{"compound": "CH4 adsorbed on α-cristobalite SiO2(101) with 4.9 single silanols per nm²", "system": "coverage 0.61 per nm², intact", "method": "RPA+rSE@PBEsol//r2SCAN+rVV10", "remark": "the same calculation in CCSD(T)-corrected RPA+rSE missed its lab check", "binding energy to the surface (negative if bound) [eV]": -0.14}
{"compound": "SiH₄ on Si(111) terminated by one CH₃ group per surface Si atom", "system": "coverage 0.87 per nm², intact", "method": "RPBE-D3//r2SCAN+rVV10", "remark": "not checked against measurements", "binding energy to the surface (negative if bound) [eV]": -0.15}